Simulation summary

- gas-phase dissociation PMe2(SiMe3) → PMe(SiMe3) + CH3: CCSD(T)//ωB97X-D3(BJ) (remark: not checked against measurements) bond dissociation energy (BDE) at 0 K 3.03 eV
- the gas-phase dissociation Ti(OMe)4(AsH3) → Ti(OMe)4 + AsH3: PBE0-D3(BJ)//ωB97X-D3(BJ) (remark: not checked against measurements) bond dissociation energy (BDE) at 0 K 0.12 eV
- gas-phase dissociation PdMe2(PMe3) → PdMe2 + PMe3: r²SCAN-D4//ωB97X-D3(BJ) (remark: not checked against measurements) bond dissociation energy (BDE) at 0 K 1.40 eV
- gas-phase dissociation GaPhCl2 → GaPhCl + Cl: CCSD(T)//ωB97X-D3(BJ) (remark: not checked against measurements) bond dissociation energy (BDE) at 0 K 4.44 eV
- gas-phase dissociation CrO2(NMe2)2 → CrO2(NMe2) + NMe2: B2GP-PLYP-D3(BJ)//ωB97X-D3(BJ) (remark: not checked against measurements; the double hybrid and the other functionals disagree; spin-contaminated) bond dissociation energy (BDE) at 0 K 4.42 eV
- loss of C$_2$H$_4$ from NbCl$_5$(C$_2$H$_4$) to give NbCl$_5$ in the gas phase: PBE0-D3(BJ)//ωB97X-D3(BJ) (remark: not checked against measurements) bond dissociation energy (BDE) at 0 K 0.26 eV
- loss of NH$_2$ from Ta(NH$_2$)$_5$ to give Ta(NH$_2$)$_4$ in the gas phase: CCSD(T)//ωB97X-D3(BJ) (remark: not checked against measurements) bond dissociation energy (BDE) at 0 K 3.64 eV
- gas-phase dissociation In(OH)(Me-amd)2 → In(Me-amd)2 + OH, Me-amd: N,N'-dimethylacetamidinato: r²SCAN-D4//ωB97X-D3(BJ) (remark: not checked against measurements) bond dissociation energy (BDE) at 0 K 3.76 eV
- the gas-phase dissociation Pd(MeCp)(allyl) → Pd(allyl) + MeCp: B2GP-PLYP-D3(BJ)//ωB97X-D3(BJ) (remark: not checked against measurements) bond dissociation energy (BDE) at 0 K 3.43 eV
- gas-phase dissociation V(NtBu)Br3 → VBr3 + NtBu: B2GP-PLYP-D3(BJ)//ωB97X-D3(BJ) (remark: not checked against measurements; the double hybrid and the other functionals disagree; an electronic state is unsure) bond dissociation energy (BDE) at 0 K 5.52 eV
- gas-phase dissociation SbH(iPr)2 → SbH(iPr) + iPr: ωB97M-V//ωB97X-D3(BJ) (remark: not checked against measurements) bond dissociation energy (BDE) at 0 K 2.17 eV
- loss of NiPr$_2$ from MgH(NiPr$_2$) to give MgH in the gas phase: ωB97M-V//ωB97X-D3(BJ) (remark: not checked against measurements) bond dissociation energy (BDE) at 0 K 3.15 eV
- gas-phase dissociation GaF3(NCMe) → GaF3 + MeCN, NCMe: acetonitrile: CCSD(T)//ωB97X-D3(BJ) (remark: not checked against measurements) bond dissociation energy (BDE) at 0 K 1.18 eV
- the gas-phase dissociation GaMe2(SiMe3) → GaMe2 + SiMe3: CCSD(T)//ωB97X-D3(BJ) (remark: not checked against measurements) bond dissociation energy (BDE) at 0 K 3.00 eV
- gas-phase dissociation CoCl$_2$(thf) → CoCl$_2$ + THF, thf: tetrahydrofuran: B2GP-PLYP-D3(BJ)//ωB97X-D3(BJ) (remark: not checked against measurements) bond dissociation energy (BDE) at 0 K 1.08 eV
- gas-phase dissociation ScH(iPr)2 → ScH(iPr) + iPr: r²SCAN-D4//ωB97X-D3(BJ) (remark: not checked against measurements) bond dissociation energy (BDE) at 0 K 2.55 eV
- the gas-phase dissociation LaEt2(NH2) → LaEt(NH2) + C2H5: CCSD(T)//ωB97X-D3(BJ) (remark: not checked against measurements) bond dissociation energy (BDE) at 0 K 2.56 eV
- gas-phase bond fission of WFCl$_5$ yielding WFCl$_4$ + Cl: CCSD(T)//ωB97X-D3(BJ) (remark: not checked against measurements; some of this molecule's thresholds have a large triples correction) bond dissociation energy (BDE) at 0 K 2.17 eV
- the gas-phase dissociation TeCl(OSiMe3) → TeCl + OSiMe3: r²SCAN-D4//ωB97X-D3(BJ) (remark: not checked against measurements) bond dissociation energy (BDE) at 0 K 2.68 eV
- the gas-phase dissociation La(NMe2)2(OH) → La(NMe2)(OH) + NMe2: ωB97M-V//ωB97X-D3(BJ) (remark: not checked against measurements) bond dissociation energy (BDE) at 0 K 3.41 eV
- gas-phase dissociation Mn(EtCp)(OH) → Mn(EtCp) + OH: PBE0-D3(BJ)//ωB97X-D3(BJ) (remark: not checked against measurements) bond dissociation energy (BDE) at 0 K 4.06 eV
- gas-phase dissociation GaMe3(py) → GaMe3 + pyridine, py: pyridine: B2GP-PLYP-D3(BJ)//ωB97X-D3(BJ) (remark: not checked against measurements) bond dissociation energy (BDE) at 0 K 0.85 eV
- the gas-phase dissociation ScCp2H → ScCpH + Cp: PBE0-D3(BJ)//ωB97X-D3(BJ) (remark: not checked against measurements) bond dissociation energy (BDE) at 0 K 4.34 eV
- gas-phase dissociation AsH(OiPr)2 → As(OiPr)2 + H: PBE0-D3(BJ)//ωB97X-D3(BJ) (remark: not checked against measurements) bond dissociation energy (BDE) at 0 K 2.79 eV